Calculated properties

Formula	Symmetry	System	Method	Remark	Result
BiN₁₁Ti₁₁	P4/nmm	-	r2SCAN meta-GGA	-	volume per atom 11 Å³/atom
Ni3Pd	P63/mmc	double counting: fixed, bands: r2scan, kelvin: 600	r²SCAN+DMFT at 600 K with a fixed double counting, paramagnetic	-	DMFT spectral gap in the paramagnetic state 0.0 eV; largest PM-state long-lived site magnetic moment along one axis calculated with DMFT 0.39 μ_B; maximum DMFT instantaneous local moment √⟨m_z²⟩ 1.03 μ_B
AlGeK	Pnma	-	HSEsol	-	volume per atom 22 Å³/atom
Co₂Ga₄Ni(110) surface	I4/mmm	-	r2SCAN meta-GGA	-	surface formation energy 1.3 J m⁻²
CuO	Cccm	-	HSE06 hybrid DFT	-	magnetic moment per atom 0.0 μB per atom
Al₂FeNiS₅	P6₃/mmc	-	r²SCAN+rVV10	-	magnetic moment per atom 0.0 μB per atom
nickel diselenide	R-3m	-	r²SCAN+rVV10	the magnetic order is undecided	largest atom-resolved magnetic moment 0.14 μ_B; magnetization 0.03 T; Fermi-level spin polarization magnitude 38 %; FM stabilisation energy against the most favourable competing order 0.9 meV per magnetic atom
LuRu2Si2	I4/mmm	(105) surface	r2SCAN meta-GGA	-	work function 3.9 eV